PBEsol predicts that Ag2TlBiCl6 in R3 has an atomic volume of 27.2 Å3/atom. PBEsol gives MoS3 in Imma (biaxially strained by -1% in the (001) plane) an atomic volume of 18.5 Å3/atom.